| Formula | Space group | Case | Theory | Result |
|---|---|---|---|---|
| Al4CO4 | Cmc2_1 | Pb_Al (site 3 of 3), with 3.12% lead | DFT-HSE06 | a 5.775 Å; b-axis length 8.560 Å; cell parameter along the c axis 9.136 Å; average distance from the dopant site to its 4 nearest neighbors 2.248 Å; atomic volume change ΔΩ/Ω_0 1.244 % |
| ordered Cd0.75Hg0.25Se | Pmn2_1 | Bi_Se (site 1 of 3), 1 in every 16 substituted | DFT-r2SCAN | a 8.647 Å; b-axis length 7.609 Å; cell parameter along the c axis 7.173 Å; average distance from the dopant site to its 4 nearest neighbors 2.832 Å; atomic volume change ΔΩ/Ω_0 1.566 % |
| Mo2SSe2Te | Cm | Sb substituting for Te (site 2 of 2), 1 in 4 | r2SCAN+D3(BJ) | a 27.06 Å; b-axis length 3.308 Å; cell parameter along the c axis 5.757 Å; average distance from the dopant site to its 3 nearest neighbors 2.761 Å; atomic volume change ΔΩ/Ω_0 -0.838 % |
| CaIrO3 | Cmcm | Cl substituting for O (4-fold site), 1 in 18 | DFT-r2SCAN | a 3.193 Å; b-axis length 9.885 Å; cell parameter along the c axis 7.441 Å; average distance from the dopant site to its 2 nearest neighbors 2.224 Å; atomic volume change ΔΩ/Ω_0 4.307 % |